First-principles data

According to r2SCAN, BaPt3Ge in P4mm, no. 99 has a net magnetization of 0.00 μB per atom.
At the HSE06 level, RaPb2F6 in Immm shows a net magnetization of 0.00 μB per atom.
According to r2SCAN, HfTa3C4 in R-3m, no. 166 has a net magnetization of 0.00 μB per atom.
According to PBEsol, SrPt3Al2 in P6/mmm has a net magnetization of 0.00 μB per atom.
At the r2SCAN+rVV10 level, Rb2MgH4 in Pnma, no. 62 shows a net magnetization of 0.00 μB per atom.
At the r2SCAN+rVV10 level, La4Ge3S12 in R3c, no. 161 shows a net magnetization of 0.00 μB per atom.
According to r2SCAN, HfNbMo4 in C2/m, no. 12 has a net magnetization of 0.00 μB per atom.
At the r2SCAN level, Na4Mg5Se5Cl4 in I4/mmm, no. 139 shows a net magnetization of 0.00 μB per atom.